First-principles data

compound & space group & system & observed & theory & remark & surface formation energy [J/m2] \\
\hline
tetragonal CoAgAl2(110) surface & P4/mmm & 8.0 Å film & - & DFT-LDA & doubtful: it includes the strain energy of another functional's geometry & 1.70 \\
trigonal Sn3SeTe2(10-10) surface & P-3m1 & 11.3 Å film & - & r2SCAN meta-GGA & doubtful: it includes the strain energy of another functional's geometry & 0.28 \\
half-Heusler TaFeSb & F-43m & (110) surface, 10.4 Å film & - & WC & doubtful: it includes the strain energy of another functional's geometry & 2.31 \\
hexagonal TiPdGe(10-10) surface & P-62m & 18.9 Å film & - & optB88-vdW & doubtful: it includes the strain energy of another functional's geometry & 1.63 \\
CoMn & Pm-3m & (110) surface, 6.0 Å film & - & GGA-PBEsol & - & 2.77 \\
rhombohedral PbSi9(11-20) surface & R3m & 4.0 Å film & - & DFT-LDA & doubtful: it includes the strain energy of another functional's geometry & 1.01 \\
Ruddlesden-Popper Sr2TiO4(001) surface & I4/mmm & 6.3 Å film & - & WC & doubtful: it includes the strain energy of another functional's geometry & 0.83 \\
PtTe & R-3m & (11-20) surface, 4.0 Å film & - & PET-MAD-S 1.6 (machine-learned potential) & - & 0.90 \\
monoclinic ZnSnO3(100) surface & C2/m & 6.3 Å film & - & PET-MAD-S 1.6 (machine-learned potential) & - & 0.72 \\
tetragonal Co2NiSi6(100) surface & I4/mmm & 3.8 Å film & - & PET-OMat-S (machine-learned potential) & - & 1.51 \\
TaMoN & P4/nmm & (100) surface, 7.7 Å film & - & GGA-PBE & - & 3.11 \\
4H hexagonal Ag(0001) surface & - & 11.7 Å film & Ag (Fm-3m): mean surface energy = 1.14 J/m² (crystal-vapor) & DFT-LDA & doubtful: it includes the strain energy of another functional's geometry & 1.17 \\
rock-salt PbS(001) surface & - & 14.8 Å film & - & vdW-DF-C09 & doubtful: it includes the strain energy of another functional's geometry & 0.47 \\
rhombohedral MgZnO2(10-10) surface & R-3m & 4.4 Å film & - & GGA-PBE & - & 1.69 \\
monoclinic SnGe3Te4(010) surface & Cm & 10.6 Å film & - & PET-MAD-S 1.6 (machine-learned potential) & - & 0.38 \\
B31 NiSi(001) surface & - & 11.2 Å film & - & GGA-PBE & - & 1.87 \\
rhombohedral In2PAs(11-20) surface & R3m & 8.6 Å film & - & r2SCAN meta-GGA & doubtful: it includes the strain energy of another functional's geometry & 0.61 \\
zinc-blende AlAs & F-43m & (110) surface, 10.1 Å film & - & GGA-PBE & - & 0.71 \\
ilmenite-type MgSiO3(11-20) surface & - & 9.4 Å film & - & optB88-vdW & doubtful: it includes the strain energy of another functional's geometry & 1.65 \\
TiTaCN & R3m & (11-20) surface, 4.6 Å film & - & r2SCAN meta-GGA & doubtful: it includes the strain energy of another functional's geometry & 3.29 \\
monoclinic CuF2(001) surface & - & 7.0 Å film & - & GGA-PBE & - & 0.51 \\
orthorhombic TiPtSiGe(100) surface & Pmn2_1 & 3.6 Å film & - & GGA-PBEsol & doubtful: it includes the strain energy of another functional's geometry & 1.49 \\
cubic Fe(111) surface & Fm-3m & 9.8 Å film & Fe (phase not stated): mean surface energy = 2.08 J/m² (at the melting point) & MACE-MPA-0 (machine-learned potential) & - & 2.39 \\
tetragonal CaPd2Ge2(100) surface & I4/mmm & 4.3 Å film & - & r2SCAN meta-GGA & - & 1.04 \\
orthorhombic Ba6SiGeI4(010) surface & Fdd2 & 7.1 Å film & - & PW91 & doubtful: it includes the strain energy of another functional's geometry & 0.30 \\
orthorhombic CoWP(001) surface & Pnma & 13.4 Å film & - & GGA-PBE & doubtful: it includes the strain energy of another functional's geometry & 2.43 \\
tetragonal WO3(100) surface & P4/ncc & 5.3 Å film & - & r2SCAN meta-GGA & doubtful: it includes the strain energy of another functional's geometry & 0.95 \\
hexagonal CoZn(10-10) surface & P6_3/mmc & 6.8 Å film & - & GGA-PBE & - & 1.13 \\
rock-salt TaC & Fm-3m & (110) surface, 11.0 Å film & TaC (phase not stated): mean surface energy = 1.29 J/m² (1373 K) & PET-OMAD-S (machine-learned potential) & - & 3.46 \\
orthorhombic PtSi(001) surface & Pnma & 8.9 Å film & - & PET-OMAD-S (machine-learned potential) & - & 1.67 \\
rhombohedral ThPb(11-20) surface & R-3m & 3.5 Å film & - & MACE-MPA-0 (machine-learned potential) & - & 0.93 \\
monoclinic Pd2Au3Ag(100) surface & C2/m & 4.6 Å film & - & DFT-LDA & doubtful: it includes the strain energy of another functional's geometry & 1.62 \\